crystal; symmetry; case; method; remark; result
orthorhombic Al₃BP₃As; Pmm2; -; hybrid DFT (HSE06); -; "computed largest Eg near the Fermi energy 1.421 eV; computed HOMO-LUMO energy gap ΔEHL 1.421 eV"
tetragonal La₂Rh₄Ga₃Al; P4̄m2; neutral antisite rhodium on the gallium sublattice (5-fold site), 30-atom supercell, referenced to the pure elements; r2SCAN+D3(BJ)-ATM; -; defect formation enthalpy ΔHf 1.55 eV
YWN3; R3c; neutral Y vacancy, 40-atom cell; hybrid DFT (HSE06); -; "computed largest Eg near the Fermi energy 1.412 eV; computed HOMO-LUMO energy gap ΔEHL 0.616 eV; net magnetic moment of the simulation cell (spin only) 3 Bohr magnetons; highest spin moment of any atom 0.512 Bohr magnetons"
orthorhombic CsLiFeS₂; Cmme; arsenic substituting for sulfur, substituted fraction x = 1/12; r2SCAN+rVV10; -; "net magnetic moment of the simulation cell (spin only) 23 Bohr magnetons; highest spin moment of any atom 3.387 Bohr magnetons"
monoclinic ordered Sn₀.₁₈₇₅Ge₀.₈₁₂₅; Cm; neutral vacant germanium site (site 7 of 13), Sn-rich environment, 48 atoms per supercell; r2SCAN+SOC; doubtful: it includes the strain energy of another functional's geometry; defect formation enthalpy ΔHf 2.35 eV
rhombohedral Ca₂LaTaO₆; R3̄; molybdenum substituting for tantalum, substituted fraction x = 1/7; optB88-vdW; doubtful: it includes the strain energy of another functional's geometry; substitution energy E_sub 4.13 eV
hcp nickel(101̄1) surface; -; 7.5 Å thin film; DFT (PBEsol); -; "near-Fermi-level density of states (DOS, window half-width ≈ 0.2 eV) 1.996 states/eV per atom; spin polarization near the Fermi level -83.00 %; highest spin moment of any atom 0.686 Bohr magnetons"
trigonal SrSn₂Se₃(101̄0) surface; P3̄m1; 14.8 Å thin film; DFT (r2SCAN); -; computed electronic band gap 0.79 eV
triclinic RuOs₂P₁₂; P1̄; -; r2SCAN+rVV10; -; median photon energy of the optical transitions 4.503 eV
Pd3Sn2S2; I213; Bi substituting for Sn, 1 in 8; DFT (r2SCAN); -; average of the 3 shortest interatomic distances from the doping site 2.803 Å
trigonal ordered Hf₀.₅Zr₁.₅C; P3̄m1; nitrogen substituting for carbon (next to 6 Zr), substituted fraction x = 1/12; DFT (r2SCAN); doubtful: the average over energy may be far from the value at the Fermi level itself, and can even change the other way; near-Fermi-level density of states (DOS, window half-width ≈ 0.4 eV) 0.712 states/eV per atom
tetragonal Ni₂B (dinickel boride); I4/mcm; sodium substituting for nickel, substituted fraction x = 1/16; OFR2; -; near-Fermi-level density of states (DOS, window half-width ≈ 0.4 eV) 0.607 states/eV per atom